First-principles data

compound	symmetry	system	observed	method	result
K3NaFeCl6	R-3m, no. 166	-	-	r2SCAN	largest spin moment on one atom 3.601 μB
tetragonal lead titanium oxide	P4mm, no. 99	+1.6% biaxial strain in the (001) plane, other dimensions held	-	PBEsol	calculated band gap 1.70 eV
YN (yttrium mononitride)	P6_3/mmc, no. 194	started as NiAs type	YN (Fm-3m): formation enthalpy = -301 kJ/mol (298 K)	PBE	formation energy -1.38 eV per atom
Mn3SnO	P-4m2, no. 115	-	-	PBE	lattice constant a 4.036 Å; lattice constant c 4.479 Å; density 6.819 g/cm³; mean distance to the nearest neighbour 2.230 Å